First-principles data

When Nb3AsP2 [C2] (+1.6% biaxial strain in the (001) plane) is calculated with r2SCAN, the a is 4.855 angstrom, the length of lattice vector b is 11.73 angstrom, the unit cell dimension c is 7.502 angstrom, the density is 6.815 g/cc, the average nearest-neighbor distance is 2.551 angstrom and the shortest P nearest-neighbour distance is 2.534 angstrom.
We ran PBE+D3(BJ) on hexagonal ordered Ti0.5Hf0.5Se2 [P-6m2] and found that its E_f is -1.06 eV atom⁻¹.
When rhombohedral ordered CdI1.5Cl0.5 [R-3m] (+1.6% biaxial strain parallel to (0001), zero out-of-plane strain) is calculated with PBEsol+D3(BJ), the electron effective mass m* is 0.47 mₑ.
We ran PBE on tetragonal ordered W0.5Mo0.5O3 [P4/nmm] and found that its V/N is 14.5 Å3/atom.